Crystal; Case; Functional; Remark; Mo 3d5/2 core-level binding energy relative to E_F (calibrated against one experimental peak) [eV]; XPS chemical shift of Mo 3d5/2 from the substrate component [eV]
clean Mo(110); "Mo atom (in Cl3MoO; bonded to O and 3 Cl, and to 3 Mo of the surface) of the adsorbed product of the step MoOCl4 → MoOCl3* + Cl*, coverage 0.89 per nm²"; RPBE ΔSCF on r²SCAN+rVV10 geometries; "its lab check passed, but had no case like this; the product may have lower forms; less sure for a transition metal in a compound"; 228.52; 0.63